S_Ge substitutional impurity at the NiGe(101)∥Ge(111) interface, 1.79×10¹⁴ per cm² by HSE06 (remark: an idealized interface; the same calculation in r2SCAN failed its lab check) → dopant segregation energy (interface minus Ge bulk) -3.01 eV, dopant energy at the interface relative to that in bulk NiGe -1.68 eV, site energy inside NiGe with respect to that inside Ge -1.33 eV
S_Si substitutional impurity at the TiSi(001)∥Si(111) interface, 1.95×10¹⁴ per cm² by HSE06 (remark: the contact is strongly strained; a lone dopant may differ; an idealized interface; the same calculation in r2SCAN failed its lab check) → dopant energy at the interface relative to that in bulk TiSi -1.09 eV